DFT results

crystal & system & functional & N kinetic energy perpendicular to the surface at 4.37 fs [eV] & N kinetic energy perpendicular to the surface at 9.12 fs [eV] & N kinetic energy perpendicular to the surface at 13.68 fs [eV] & N kinetic energy perpendicular to the surface at 20.43 fs [eV] & N kinetic energy perpendicular to the surface at 29.15 fs [eV] & N kinetic energy perpendicular to the surface at 40.68 fs [eV] \\
\hline
GaN(0001), with three F for every four top Ga atoms & recoil ejection of N from the surface, kick along the outward normal to the N atom, which has 4 N-Ga bonds to the surface and lies 2.34 Å below the highest atom, 1.05 nm² cell at 0 K, one trajectory after a recoil of 11.44 eV & r2SCAN molecular dynamics & 10.24 & 8.11 & 5.61 & 3.51 & 1.77 & 0.99 \\